Calculated properties

Q: What does ωB97X-D3(BJ) give for the formation of W(SiCl3)Cl4 from WCl5 and SiCl2 via gas-phase insertion?
A: The W-Cl distance (reacting bond in the first reactant) is 2.30 Å, the W-Cl Mayer bond order (reacting bond in the first reactant) is 1.10 and the Hirshfeld charge on the W in the first reactant is 0.51 e.

Task: estimate the HSE06 result for interstitial Fe in monoclinic HfO2 [P21/c] (remark: a lower state may be missing; less sure for a partly filled d or f shell; a charge may not be stable; the carriers may be the host's own; the host's gap may be too narrow; this method missed its lab check).
Answer: transition level above valence band (+4/+3) 0.13 eV and transition level below conduction band (+4/+3) 5.56 eV

Q: What does r2SCAN give for germanium-doped zinc blende GaN, 18.8% of cation sites, with vacancy compensation on 6.25% of cation sites (stress-free, one quasi-random Ga36Ge9N48 cell) (remark: not checked against measurements)?
A: The energy relative to the wurtzite phase is 27.8 meV per formula unit.

Q: What does DD-PBE0 give for one added water molecule (whole or as two hydroxyls) in amorphous In-Zn oxide (In:Zn = 1:2) (at a site beside a void where it rests at charge 0 as two hydroxyls, with O bonded to Zn at 1.99 Å, Zn at 2.14 Å, In at 2.27 Å, and O bonded to Zn at 2.09 Å, In at 2.17 Å, Fermi level at the conduction band minimum, against water vapour) (remark: a learned potential made the glass; not checked against measurements, and a related check on crystals missed; without dispersion; one site in one model)?
A: The formation energy (charge 0) is -1.40 eV.

Q: What does r2SCAN give for LaCuSb2 [P4/nmm] (r2SCAN structure) (remark: without dispersion, so weakly bound layers or chains may lie too far apart)?
A: The mean Fermi velocity is 9.79 ×10⁵ m/s.

Task: estimate the optB88-vdW//rev-vdW-DF2 result for Al/Sc-terminated Al3Sc(111) with adsorbed AlI4 (remark: the same calculation in rev-vdW-DF2 missed its lab check; some starts fell apart, so it may be short-lived).
Answer: formation energy (against Al(s), HI(g) and H2(g)) -6.52 eV

Task: estimate the HSE06 on r²SCAN geometries result for a Zn atom (bonded to 4 O at 1.93 to 2.05 Å) in a-In–Ga–Zn–O with cation ratio In:Ga:Zn = 1:1:2 (defect-free, quenched sample 3) (remark: such values missed their lab check; a learned potential made the glass).
Answer: quadrupole coupling C_Q of ⁶⁷Zn 22.1 MHz

Task: estimate the LAK on r²SCAN geometries result for an O atom (bonded to 2 In, 1 Ga and 1 Zn at 1.85 to 2.31 Å) in a-In–Ga–Zn–O with cation ratio In:Ga:Zn = 2:1:1 (defect-free, quenched sample 4) (remark: such values missed their lab check; a learned potential made the glass; the sign means little, as η is near 1).
Answer: quadrupole coupling C_Q of ¹⁷O -2.03 MHz